gaseous TiEtCl3 (name: trichloro(ethyl)titanium) was studied in ωB97M-V without VV10//ωB97X-D3(BJ), where its μ equals 2.11 D. Within ωB97X-D3(BJ), gaseous SiH3SiH2 is found to have a dipole moment μ of 0.06 D. Within scalar-relativistic r2SCAN, the N–Se pair (neutral atoms, isolated) (lowest electronic state found, positive when Se carries the partial positive charge) is found to have an electric dipole moment at an internuclear distance of 0.9 Å of 0.52 D, an electric dipole moment at an internuclear distance of 1 Å of 1.06 D, an electric dipole moment at an internuclear distance of 1.1 Å of 1.49 D, an electric dipole moment at an internuclear distance of 1.2 Å of 1.82 D, an electric dipole moment at an internuclear distance of 1.3 Å of 2.03 D and an electric dipole moment at an internuclear distance of 1.4 Å of 2.14 D. gaseous BH2(NHtBu) was studied in PBE0-D3(BJ), where its electric dipole moment equals 2.12 D, its HOMO level equals -7.78 eV, its theoretical E_LUMO − E_HOMO equals 7.53 eV, its E_ZPE equals 423.3 kJ mol⁻¹, its standard molar entropy at 298 K equals 347 J/(mol K) and its harmonic IR peak position of the most intense band equals 2577 1/cm. the Na–Re pair (neutral atoms, isolated) (lowest electronic state found, positive when Re carries the partial positive charge) was studied in scalar-relativistic r2SCAN, where its electric dipole moment at an internuclear distance of 1.2 Å equals -2.85 D, its electric dipole moment at an internuclear distance of 1.3 Å equals -2.99 D, its electric dipole moment at an internuclear distance of 1.4 Å equals -2.92 D, its electric dipole moment at an internuclear distance of 1.5 Å equals -2.97 D, its electric dipole moment at an internuclear distance of 1.6 Å equals -3.15 D and its electric dipole moment at an internuclear distance of 1.8 Å equals -3.76 D. gaseous [Li(OEt)]2 was studied in PBE0-D3(BJ), where its electric dipole moment equals 0.35 D, its HOMO level equals -6.13 eV, its theoretical E_LUMO − E_HOMO equals 5.67 eV, its E_ZPE equals 373.5 kJ mol⁻¹, its standard molar entropy at 298 K equals 418 J/(mol K) and its harmonic IR peak position of the most intense band equals 1207 1/cm. Within ωB97M-V without VV10//ωB97X-D3(BJ), gaseous Ti(tBu)Cl3 (name: (tert-butyl)trichlorotitanium) is found to have a μ of 3.00 D. Within PBE0-D3(BJ), gaseous Si(NHEt)(NMe2)3 is found to have an electric dipole moment of 0.36 D, a HOMO level of -5.85 eV, a theoretical E_LUMO − E_HOMO of 5.60 eV, an E_ZPE of 873.6 kJ mol⁻¹, a standard molar entropy at 298 K of 573 J/(mol K) and a harmonic IR peak position of the most intense band of 2974 1/cm.